DFT results

With r²SCAN, we obtain for niobium-site tungsten in cubic BaNbO$_3$ (1/7 substitution) (remark: doubtful) a substitution energy of 2.62 eV. With HSE, we obtain for cadmium-site bismuth in CdHg$_3$S$_4$ (Pmn2$_1$) (1/4 substitution) (remark: doubtful: it includes the strain energy of another functional's geometry) a substitution energy of 2.38 eV. Calculations on tellurium-site phosphorus in Cd$_3$HgSe$_2$Te$_2$ (Amm2) (1/8 substitution) with GGA-PBEsol yield a substitution energy of 1.30 eV. With r²SCAN, we obtain for nitrogen-site carbon (site 2 of 6) in TaW$_4$MoN$_6$ (P3m1) (1/24 substitution) a substitution energy of 1.31 eV. With PET-MAD-S 1.6 (machine-learned potential), we obtain for antimony-site lead in PdNiSb (F$\bar{4}$3m) (1/8 substitution) a substitution energy of 0.82 eV. Calculations on titanium-site niobium in titanium disilicide (P3$_2$12) (1/9 substitution) with r²SCAN yield a substitution energy of -0.15 eV. With SevenNet-0 (machine-learned potential), we obtain for niobium-site bismuth in NbReS$_4$ (P$\bar{1}$) (1/6 substitution) (remark: doubtful: it includes the strain energy of another functional's geometry) a substitution energy of 3.32 eV. With GGA-PBEsol, we obtain for silver-site cadmium (site 1 of 3) in SrMg$_2$Ag$_9$ (C2/m) (1/27 substitution) a substitution energy of -0.11 eV.